{"compound": "ScCsS2", "space_group": "P63/mmc, no. 194", "method": "HSE06", "calculated smallest direct gap [eV]": 3.569}
{"compound": "BaCa3Al8", "space_group": "P3m1", "method": "HISS+SOC", "calculated band-gap energy [eV]": 0.0}
{"compound": "rhombohedral GaLaO3", "space_group": "R-3c, no. 167", "system": "+3.6% (0001) biaxial strain", "method": "PBEsol", "strain-induced change in total energy [meV per atom]": 33.06, "mean in-plane stress σ_∥ (positive = tensile) [GPa]": 12.05}
{"compound": "SnMgO3", "space_group": "Cmcm, no. 63", "method": "DD-r2SCANH+SOC", "calculated smallest direct gap [eV]": 5.156}